DFT results

Q: What does r²SCAN give for vanadium diffusing by the vacancy mechanism in tungsten disilicide [#139] (on W's site, paired with a vacancy of W) (remark: not checked against measurements; an upper bound; activation energies built on it missed their lab check)?
A: The activation energy for migration within the (001) plane is 7.02 eV, the upper bound on the barrier to 3D long-range migration, E$_{m}$ is 9.19 eV and the energy of the highest solute–vacancy exchange transition state above the lowest-energy solute–vacancy pair is 6.13 eV.

Task: estimate the harmonic transition-state theory on optB88-vdW//rev-vdW-DF2 result for the reaction Mo(CH2CHCH2)Cp(CO)2* → MoCp(CO)2* + CH2CHCH2* on Mo(110) precovered with 11.4 O per nm² (1.75 nm² cell) (remark: the same calculation in rev-vdW-DF2 missed its lab check on clean surfaces' barriers; the layer rearranges into a higher form than its reference, and a lower one may exist; the layer has a lower arrangement that the search missed; may be too fast, as any rise to the separated fragments isn't counted).
Answer: log10 k$_{f}$(200 °C) in s⁻¹ 8.9, log10 k$_{f}$(300 °C) in s⁻¹ 9.5 and log10 k$_{f}$(400 °C) in s⁻¹ 9.9

Task: estimate the PBEsol on HSE06 geometries result for Cl on O's site next to interstitial H in monoclinic ZrO2 [P21/c] (charge -1, spin 1/2, on the O site with 3 Zr at a mean 2.09 Å, about C1 symmetry, nucleus: Zr with 6 O at 2.12 to 2.30 Å and 1 Cl at 2.47 Å, with the most spin) (remark: not checked against measurements).
Answer: quadrupolar coupling constant of ⁹¹Zr -23.8 MHz

Task: estimate the HSE result for La on Hf's site next to Ti on Hf's site in HfSiO4 [I41/amd] (in its lowest form at each charge) (remark: not checked against measurements).
Answer: defect relaxation volume in charge state +1 at E$_{F}$ = E$_{VBM}$ 12.4 Å3 and relaxation volume of the defect with charge +1, electron chemical potential at the CBM 16.3 Å3

Task: estimate the ωB97X-D3(BJ) result for gaseous MnCp(C2Me2)(CO)⁺ (doublet, cation of: (2-butyne)(carbonyl)(cyclopentadienyl)manganese) (remark: a ground state's spin is unsure).
Answer: E$_{ZPE}$ 4.970 eV

Q: What does ωB97M-V/C-PCM//B3LYP-D4 give for the aqueous cleavage of the Si-O bond of Si(OH)3-OB(OH)3⁻ (a cluster model of borosilicate glass) by HF with HCl (3 further explicit waters, etchant at 1 mol/L, its parts already together, associative path) (remark: this method missed its lab check)?
A: The free energy of the pre-reaction complex with respect to the isolated reactants at 25 °C is -50.7 kJ/mol, the Gibbs free energy of the first transition state (Si-F bond formation) relative to the separated reactants at 25 °C is -12.5 kJ/mol, the free energy of intermediate 1 (adduct) at 25 °C with respect to the separated reactants is -23.6 kJ/mol, the relative Gibbs energy of the adduct INT2 (25 °C, separated reactants as zero) is -41.8 kJ/mol, the ΔG‡ for H transfer via TS3 measured from the separated reactants at 25 °C is -16.1 kJ/mol and the G$_{rel}$ of the 3rd intermediate (adduct, T = 25 °C, zero at isolated reactants) is -31.4 kJ/mol.

Task: estimate the LAK on r2SCAN geometries result for an O atom (bonded to 1 In and 2 Ga; 2.62 Å from the defect) at interstitial H (charge +1; as a hydroxyl; nearest metals Ga at 2.3 Å, In at 2.7 Å, Ga at 3.1 Å, In at 3.3 Å and Ga at 3.3 Å) in amorphous InGaO_x (In/Ga = 1/2) (remark: such values missed their lab check; a learned potential made the glass).
Answer: ¹⁷O NMR quadrupolar coupling parameter C_Q 4.29 MHz

Q: What does r2SCAN ΔSCF give for a Ga atom (with a share of the trapped electrons; neighbours O at 1.88, 1.92 and 1.96 Å; nearest metal In at 2.77 Å; 1.6 Å from the defect) at an O vacancy (charge 0; the missing O was bonded to 2 In and 1 Ga; nearest metals Ga at 1.6 Å, In at 2.0 Å, In at 2.6 Å, In at 3.1 Å and In at 3.4 Å) in amorphous InGaO_x (In/Ga = 2/1) (remark: not checked against measurements; a learned potential made the glass)?
A: The core-electron binding energy shift ΔCEBE of Ga 2p from the Ga mean in the defect-free film is -0.49 eV.

Q: What does GGA-PBEsol give for the band of the O-H stretch of OH bonded to Hf and Ti (one mode per cell) at the reacting site after the step Hf-O-H* + TiCl4 → Hf-O-TiCl3* + HCl (earlier: HfCl4 binds at O-H and loses Cl as HCl, then H2O replaces the grafted group's Cl with OH, releasing HCl (three times)) on hydroxylated (101) face of α-cristobalite SiO$_{2}$ with 4.9 OH nm⁻² present as single silanols (1.6 nm² cell) (remark: such values missed their lab check in r2SCAN+rVV10; the product may have lower forms)?
A: The harmonic vibrational wavenumber ν̃ is 3671 1/cm.

Q: What does r2SCAN molecular dynamics give for one impact of a neutral 25 eV Kr atom on clean Cu(111) (incident along the normal, on a line that passes 0.71 Å from Cu at the top and 1.90 Å from Cu at the top, slab at 0 K, depths below the host's highest atom, negative above it) (remark: one trajectory, not a mean)?
A: The slab kinetic energy at 397.5 fs is 4.61 eV.

Q: What does HSE06 on r2SCAN geometries give for an In atom (neighbours O at 2.09, 2.11, 2.16, 2.20 and 2.21 Å; nearest metal In at 3.03 Å; 6.34 Å from the defect) at an O vacancy with one H 3.1 Å away (charge 0; as H on metal; the missing O was bonded to 2 Ga and 1 Zn; the metals nearest to the vacant site are In at 1.9 Å, Zn at 2.2 Å, Ga at 2.7 Å, In at 3.0 Å and Ga at 3.1 Å) in amorphous 1:1:2 indium-gallium-zinc oxide (remark: a learned potential made the glass; it may ionize in a larger cell; this form is never the stable one in HSE06)?
A: The l = 0 component of the spin population in the atom's PAW augmentation sphere is 0.001 electrons, the spin-up minus spin-down p occupancy of the atom's PAW sphere is 0.000 electrons and the d spin density integrated over the atom's PAW sphere is 0.000 electrons.

Task: estimate the r²SCAN result for an Sn atom dissolved interstitially in amorphous Si$_{4}$O$_{5}$N$_{2}$ (charge +1, Fermi level at mid-gap, mean over cells' lowest sites) (remark: not checked against measurements; a learned potential made the glass; charge or spin leaves the guest in some cells).
Answer: E$_{sol}$ (ref. bulk Sn) 1.52 eV and E$_{sol}$ (ref. free Sn atom) -1.61 eV